a stack of α-In2Se3-type Ga2Se3 (fourfold side up), α-In2Se3-type Ga2Se3 (fourfold side up) and α-In2Se3-type Ga2Se3 (fourfold side down) (bottom to top) in AcBbA BaCcB CaAbC stacking, sites lettered from the bottom, anions in capitals by rev-vdW-DF2 (remark: not checked against measurements; rough, as the gap is nearly or fully closed) → E_b per interface 16.20 meV/Å^2, electrostatic potential difference (vacuum above minus vacuum below) 670.7 mV, vertical 2D polarization (up is positive) 5.939 pC/m